At the PBEsol level, Va(Ga)^{0} (site 5 of 5) in triclinic SrAg3Ga9 intermetallic (No. 2) (26-atom simulation cell) shows a density of states within about 0.4 eV of the Fermi level of 0.335 states/eV per atom. According to r²SCAN, C(i)^{0} in trigonal ScMnGe (scandium manganese germanide) (No. 157) (27-atom simulation cell) has a density of states within about 0.4 eV of the Fermi level of 0.583 states/eV per atom, a spin polarisation near the Fermi level of -34.08 %, a net spin moment of the cell of 31.71 μB and a largest spin moment on one atom of 3.782 μB.